DFT results

Within PBEsol+DMFT, the (101) surface plane of RbCo₂Se₂ (rubidium cobalt selenide) (I4/mmm) (7.4-Å-thick slab) is found to have a largest lasting moment of a d shell in the paramagnet of 0.927 μB, a largest instantaneous moment of a d shell of 1.606 μB and a mass enhancement of the quasiparticles of 1.993.